{"formula": "amorphous indium gallium zinc oxide with an atomic ratio of In:Ga:Zn = 5:1:6", "case": "O atom (neighbours Zn at 1.98 Å (which has 5 O), In at 2.01 Å (4 O), In at 2.04 Å (4 O); 3.12 Å from the defect) at an O vacancy holding one H (charge +1; as H on metal; the missing O was bonded to 2 In and 1 Ga; nearest metals Ga at 1.8 Å, In at 2.5 Å, In at 2.5 Å, Zn at 3.2 Å and In at 3.6 Å)", "xc": "HSE06 ΔSCF on r2SCAN geometries", "remark": "not checked against measurements; a learned potential made the glass; without the cell's charged background, about 0.2 eV higher per unit of positive charge", "O 1s core-level shift (CLS) from the mean O binding energy in the pristine film [eV]": 0.85}
{"formula": "amorphous In-Ga-Zn oxide (In:Ga:Zn = 10:1:1)", "case": "O atom (neighbours In at 2.07 Å (which has 5 O), In at 2.18 Å (6 O), In at 2.18 Å (6 O); 1.93 Å from the defect) at an O vacancy (charge +2; the missing O was bonded to 4 In; nearest metals In at 2.1 Å, In at 2.2 Å, In at 2.5 Å, In at 2.7 Å and In at 3.0 Å)", "xc": "HSE06 ΔSCF on r2SCAN geometries", "remark": "not checked against measurements; a learned potential made the glass; includes a lasting rearrangement of the glass; without the cell's charged background, about 0.2 eV higher per unit of positive charge", "O 1s core-level shift (CLS) from the mean O binding energy in the pristine film [eV]": -0.55}
{"formula": "(001) silicon with HfO2 over an interlayer of SiO2", "case": "O atom (bonded to 3 Hf at 2.00 to 2.12 Å; 2.6 Å from the defect's centre; 4.5 Å into the amorphous HfO2 from the SiO2/HfO2 interface nearest the channel's upper face) at an O vacancy (charge +2; 3.5 Å into the amorphous HfO2 from the SiO2/HfO2 interface nearest the channel's upper face) in a stack", "xc": "r2SCAN ΔSCF on HSE06 geometries", "remark": "atoms' shifts narrowly missed their lab check; one small model of the interface; atoms move off their sites; the defect has rebonded away from its first site; a final state kept from drawing electrons into an empty level", "XPS binding-energy shift of O 1s from the same atom's defect-free value [eV]": 0.11}
{"formula": "amorphous gallium-zinc oxide (1:1 Ga:Zn)", "case": "O atom (neighbours Ga at 1.85 Å (which has 4 O), Zn at 1.93 Å (4 O), Zn at 2.09 Å (3 O), Zn at 2.13 Å (3 O); 3.22 Å from the defect) at an O vacancy (charge 0; the missing O was bonded to 1 Ga and 3 Zn; nearest metals Zn at 1.5 Å, Zn at 1.6 Å, Zn at 1.9 Å, Ga at 1.9 Å and Zn at 3.7 Å)", "xc": "LAK ΔSCF on r2SCAN geometries", "remark": "not checked against measurements; a learned potential made the glass", "O 1s core-level shift (CLS) from the mean O binding energy in the pristine film [eV]": -0.49}
{"formula": "hydroxylated anatase TiO2(001), with 4.7 terminal OH per nm²", "case": "O atom (in ClMoO2; bonded to Mo, and to Ti of the surface) of the adsorbed product of the step O-H* + MoO2Cl2 → O-MoO2Cl* + HCl, coverage 0.78 per nm²", "xc": "r2SCAN ΔSCF on r2SCAN+rVV10 geometries", "remark": "its lab check passed, but had no case like this; the real surface's full reconstruction is left out; the product may have lower forms", "O 1s CLS relative to the substrate component [eV]": 0.78, "O 1s BE shift from the substrate line (initial-state part only) [eV]": 0.56}
{"formula": "amorphous indium gallium zinc oxide with an atomic ratio of In:Ga:Zn = 4:2:3", "case": "O atom (of those within 4 Å) whose 1s level changes most at an O vacancy (charge 0)", "xc": "r2SCAN ΔSCF", "remark": "not checked against measurements; a learned potential made the glass; some sites may ionize in a larger cell; some sites include a lasting rearrangement of the glass", "avg. ΔBE(O 1s) (23 sites, vs. mean O BE of the defect-free film) [eV]": -0.21, "lowest of 23 site-resolved oxygen 1s binding-energy shifts, with the oxygen mean in the defect-free film taken as zero [eV]": -0.91, "ΔBE(O 1s) relative to the O mean in the defect-free film (max of 23 sites) [eV]": 0.36, "1σ scatter in ΔEB(O 1s) over 23 sites [eV]": 0.33, "O 1s XPS binding-energy shift from the element's average in the defect-free film (mean over the 3 sites with a bonding environment of 2 In, 1 Ga and 1 Zn) [eV]": -0.18, "mean O 1s binding-energy shift of the 4 sites coordinated by 3 In and 1 Zn, referenced to the mean for O in the defect-free film [eV]": -0.13}
{"formula": "amorphous Al2O3 on an amorphous InGaZnO4 substrate", "case": "O atom (bonded to 2 Al at 1.72 Å with an angle of 133°; 2.8 Å from the defect's centre; 2.1 Å into the amorphous Al2O3 from the interface) at an O vacancy with added N (charge -1; 1.8 Å into the amorphous Al2O3 from the interface) in a stack", "xc": "PBEsol ΔSCF on HSE06 geometries", "remark": "atoms' shifts narrowly missed their lab check; one small model of the interface", "core-level shift (CLS) of O 1s from its mean binding energy inside the pristine (defect-free) amorphous Al2O3 [eV]": -1.57, "initial-state contribution to the O 1s core-level shift relative to the mean line position inside defect-free amorphous Al2O3 [eV]": -1.30, "final-state relaxation component of the oxygen 1s photoemission shift from the average line inside the amorphous Al2O3 before the defect is introduced [eV]": -0.27}
{"formula": "hafnon (hafnium(IV) silicate)", "case": "pair made of Ti on the Hf site and Y on the Hf site, charge -1, atom: O with 1 Si at 1.61 Å, 1 Ti at 2.09 Å and 1 Y at 2.22 Å, 2.1 Å from the defect", "xc": "HSE06 ΔSCF on r2SCAN geometries", "remark": "such values missed their lab check", "O 1s binding energy shift with respect to the pristine bulk [eV]": -0.73}
{"formula": "amorphous ZrO2 on an amorphous Al2O3 substrate", "case": "O atom (bonded to 4 Zr at 2.15 to 2.68 Å; 5.1 Å from the defect's centre; 5.1 Å into the amorphous ZrO2 from the other interface) at an O vacancy (charge 0; 5.6 Å into the amorphous ZrO2 from the interface) in a stack", "xc": "HSE06 ΔSCF", "remark": "atoms' shifts narrowly missed their lab check; one small model of the interface", "core-level shift (CLS) of O 1s from its mean binding energy inside the pristine (defect-free) amorphous ZrO2 [eV]": -0.18}
{"formula": "clean h-La2O3(0001) surface", "case": "surface O atom (bonded to 2 La, and to C of the adsorbate; 0.9 Å above the adsorbate-free surface's top heavy atom) beside intact adsorbed HCOOH, areal coverage of 0.83 per square nanometer", "xc": "r2SCAN ΔSCF on r2SCAN+rVV10 geometries", "remark": "its lab check passed, but had no case like this; the substrate's O line converged slowly; at best metastable, as a reacted form is lower; a bond of the surface opens; a little less sure, as it converged slowly", "O 1s CLS relative to the substrate component [eV]": 2.03, "screening component of the substrate-referenced oxygen 1s binding-energy shift [eV]": 1.23}
{"formula": "amorphous In-Ga-Zn oxide (In:Ga:Zn = 3:2:1)", "case": "O atom (neighbours Ga at 1.93 Å (which has 4 O), In at 2.18 Å (6 O), In at 2.26 Å (4 O), In at 2.27 Å (6 O); 2.56 Å from the defect) at an O vacancy (charge 0; the missing O was bonded to 2 In and 1 Ga; nearest metals In at 1.5 Å, In at 1.8 Å, Ga at 2.2 Å, In at 3.6 Å and Ga at 3.7 Å)", "xc": "r2SCAN ΔSCF", "remark": "not checked against measurements; a learned potential made the glass; the structure isn't a minimum in HSE06", "O 1s core-level shift (CLS) from the mean O binding energy in the pristine film [eV]": -0.22}
{"formula": "amorphous indium-gallium oxide (1:2 In:Ga)", "case": "O atom (neighbours Ga at 1.85 Å (which has 4 O), Ga at 1.90 Å (5 O), In at 2.11 Å (5 O); 2.6 Å from the defect) at an O vacancy (charge +2; the missing O was bonded to 3 Ga; nearest metals Ga at 1.8 Å, Ga at 2.1 Å, Ga at 2.8 Å, In at 3.1 Å and Ga at 3.5 Å)", "xc": "HSE06 ΔSCF on r2SCAN geometries", "remark": "not checked against measurements; a learned potential made the glass; without the cell's charged background, about 0.2 eV higher per unit of positive charge", "O 1s core-level shift (CLS) from the mean O binding energy in the pristine film [eV]": 0.27}
{"formula": "amorphous In2O3", "case": "O atom (neighbours In at 2.12 Å (which has 6 O), In at 2.14 Å (3 O), In at 2.15 Å (6 O); 2.67 Å from the defect) at an O vacancy holding two H (charge 0; as two H on metals; the missing O was bonded to 3 In; nearest metals In at 2.2 Å, In at 2.3 Å, In at 2.4 Å, In at 3.2 Å and In at 3.2 Å)", "xc": "LAK ΔSCF on r2SCAN geometries", "remark": "not checked against measurements; a learned potential made the glass", "O 1s core-level shift (CLS) from the mean O binding energy in the pristine film [eV]": -0.22}
{"formula": "hydroxylated monoclinic HfO2 (001) facet with 7.6 μ-OH groups per nm²", "case": "O atom (bonded to Mo, and to Hf of the surface) of intact adsorbed MoO2Cl2, areal coverage of 0.95 per square nanometer", "xc": "r2SCAN ΔSCF on r2SCAN+rVV10 geometries", "remark": "not checked against measurements", "O 1s binding energy minus that of O bonded to Mo in gaseous MoO2Cl2 [eV]": -2.27, "O 1s CLS in the initial-state approximation, relative to O bonded to Mo in isolated MoO2Cl2 molecules [eV]": -0.77, "screening contribution to the O 1s binding energy shift with respect to O bound to Mo in gaseous MoO2Cl2 [eV]": -1.50}
{"formula": "GaN(10-10), with one NH2 on each top Ga and one H on each top N", "case": "O atom (bonded to N and Ga of the surface; accepting an H bond from N) of reacted atomic O (turned into H2NO (with NH2 from the slab, on Ga)), coverage 1.01 per nm²", "xc": "r2SCAN ΔSCF on r2SCAN+rVV10 geometries", "remark": "not checked against measurements; other products may be lower", "O 1s core-level shift with respect to O bound to 2 H atoms in gaseous H2O [eV]": -4.17, "initial-state contribution to the O 1s core-level shift relative to O bonded to 2 H in gas-phase H2O [eV]": -0.51, "final-state contribution to the O 1s core-level shift relative to O bonded to 2 H in gas-phase H2O [eV]": -3.66}
{"formula": "amorphous indium gallium zinc oxide with an atomic ratio of In:Ga:Zn = 2:1:3", "case": "O atom (neighbours Zn at 1.94 Å (which has 4 O), Ga at 1.96 Å (5 O), Zn at 2.03 Å (4 O), Zn at 2.06 Å (5 O); 3.04 Å from the defect) at an O vacancy holding one H (charge +1; as H on metal; the missing O was bonded to 1 In and 2 Zn; nearest metals Zn at 1.8 Å, In at 2.0 Å, Zn at 2.6 Å, Zn at 3.4 Å and Zn at 3.4 Å)", "xc": "HSE06 ΔSCF on r2SCAN geometries", "remark": "not checked against measurements; a learned potential made the glass; without the cell's charged background, about 0.2 eV higher per unit of positive charge", "O 1s core-level shift (CLS) from the mean O binding energy in the pristine film [eV]": 0.68}
{"formula": "Al2O3 on Al0.25Ga0.75N(0001)", "case": "added O atom (bonded to 1 Al at 1.81 Å and 2 Ga at 1.93 to 1.94 Å; 1.2 Å into the Al0.25Ga0.75N from the interface at the N face (000-1) of Al0.25Ga0.75N) at an N dangling bond (backed by two Ga and one Al) with O in place of the N (charge 0; 1.2 Å into the Al0.25Ga0.75N from the interface at the N face (000-1) of Al0.25Ga0.75N) in a stack", "xc": "PBEsol ΔSCF on HSE06 geometries", "remark": "atoms' shifts narrowly missed their lab check; one small model of the interface; the glass has partly ordered; includes this model's interface dipole", "core-level shift (CLS) of O 1s from its mean binding energy inside the pristine (defect-free) amorphous Al2O3 [eV]": 0.07, "initial-state contribution to the O 1s core-level shift relative to the mean line position inside defect-free amorphous Al2O3 [eV]": 0.87, "final-state relaxation component of the oxygen 1s photoemission shift from the average line inside the amorphous Al2O3 before the defect is introduced [eV]": -0.80}
{"formula": "amorphous indium gallium zinc oxide with an atomic ratio of In:Ga:Zn = 2:1:2", "case": "O atom (neighbours Ga at 1.83 Å (which has 4 O), Zn at 1.97 Å (3 O), In at 2.13 Å (4 O); 2.75 Å from the defect) at an O vacancy (charge 0; the missing O was bonded to 2 In and 1 Zn; nearest metals In at 1.7 Å, In at 1.9 Å, Zn at 2.0 Å, Zn at 2.9 Å and Ga at 3.6 Å)", "xc": "r2SCAN ΔSCF", "remark": "not checked against measurements; a learned potential made the glass", "O 1s core-level shift (CLS) from the mean O binding energy in the pristine film [eV]": -0.21}
{"formula": "rhombohedral lanthanum aluminium oxide", "case": "pair made of Ca on the La site and the O vacancy, charge +1, atom: O with 2 Al at 1.85 to 1.95 Å, 3 La at 2.63 to 2.82 Å and 1 Ca at 2.65 Å, 2.5 Å from the defect", "xc": "HSE06 ΔSCF on r2SCAN geometries", "remark": "such values missed their lab check", "O 1s binding energy shift with respect to the pristine bulk [eV]": 0.23}
{"formula": "4H-SiC(1-100) with an overlayer of SiO2", "case": "O atom (bonded to 1 C at 1.18 Å; bonded to the added C; 2.0 Å into the amorphous SiO2 from the interface) at interstitial C (charge -1; spin moment 1 μB; 1.1 Å into the amorphous SiO2 from the interface) in a stack", "xc": "HSE06 ΔSCF", "remark": "atoms' shifts narrowly missed their lab check; one small model of the interface; the mean of any spin-split line; includes a wider rearrangement of the stack; atoms move off their sites", "core-level shift (CLS) of O 1s from its mean binding energy inside the pristine (defect-free) amorphous SiO2 [eV]": -0.59}
{"formula": "amorphous indium-gallium oxide (1:5 In:Ga)", "case": "O atom (neighbours Ga at 1.93 Å (which has 4 O), Ga at 1.96 Å (4 O), Ga at 2.00 Å (5 O); 1.98 Å from the defect) at an O vacancy (charge +2; the missing O was bonded to 3 Ga; nearest metals Ga at 1.8 Å, Ga at 2.0 Å, Ga at 2.3 Å, Ga at 2.5 Å and Ga at 3.2 Å)", "xc": "LAK ΔSCF on r2SCAN geometries", "remark": "not checked against measurements; a learned potential made the glass; includes a lasting rearrangement of the glass; without the cell's charged background, about 0.2 eV higher per unit of positive charge", "O 1s core-level shift (CLS) from the mean O binding energy in the pristine film [eV]": 0.40}
{"formula": "cubic yttrium sesquioxide", "case": "pair made of Al on the Y site and Al on the Y site, charge 0, on the Y site with 6 O at 2.25 to 2.33 Å and the Y site with 6 O at 2.28 Å, atom: O with 1 Al at 1.86 Å and 2 Y at 2.21 to 2.26 Å, 1.9 Å from the defect", "xc": "PBEsol ΔSCF on r2SCAN geometries", "remark": "such values missed their lab check", "O 1s binding energy shift with respect to the pristine bulk [eV]": -0.44}
{"formula": "amorphous indium-gallium oxide (2:1 In:Ga)", "case": "O atom (neighbours In at 2.16 Å (which has 5 O), In at 2.18 Å (4 O), In at 2.27 Å (5 O), In at 2.30 Å (6 O); 2.48 Å from the defect) at an O vacancy holding one H (charge +1; as H on metal; the missing O was bonded to 2 In and 1 Ga; nearest metals In at 1.9 Å, Ga at 2.0 Å, In at 2.5 Å, In at 3.4 Å and In at 3.4 Å)", "xc": "r2SCAN ΔSCF", "remark": "not checked against measurements; a learned potential made the glass; without the cell's charged background, about 0.2 eV higher per unit of positive charge", "O 1s core-level shift (CLS) from the mean O binding energy in the pristine film [eV]": 0.28}
{"formula": "amorphous indium-zinc oxide (1:2 In:Zn)", "case": "O atom (neighbours Zn at 1.99 Å (which has 4 O), Zn at 2.01 Å (4 O), Zn at 2.01 Å (4 O), In at 2.08 Å (4 O); 2.63 Å from the defect) at an O vacancy (charge 0; the missing O was bonded to 2 In and 1 Zn; nearest metals In at 1.6 Å, Zn at 1.6 Å, In at 2.1 Å, Zn at 2.9 Å and Zn at 3.2 Å)", "xc": "r2SCAN ΔSCF", "remark": "not checked against measurements; a learned potential made the glass", "O 1s core-level shift (CLS) from the mean O binding energy in the pristine film [eV]": -0.07}